Calculated properties

Compound, Symmetry, Method, Result
Ca2SnBi2, P6_3/mmc, r2SCAN+rVV10, single-crystal elastic constant C11 69.4 GPa; single-crystal elastic constant C12 51.3 GPa; single-crystal elastic constant C13 22.0 GPa; single-crystal elastic constant C33 41.1 GPa; single-crystal elastic constant C44 13.0 GPa
Pd2SbO6, P4_2/mnm, r2SCAN, cell volume per atom 11.2 Å^3/atom
AmBrCl, Pnma, r2SCAN+rVV10, electron effective mass mn* (density of states) 0.37 m_e; NC (300 K) 5.7e+18 cm⁻³; CB1–CB2 separation within the CBM spin channel 0.27 eV; exchange splitting between the conduction band minima of the two spin channels 0.49 eV; hole eff. mass 37 m_e; effective hole mass for density of states calculations 16 m_e
Ir2Ge5, C2/c, r2SCAN, cell volume per atom 16.9 Å^3/atom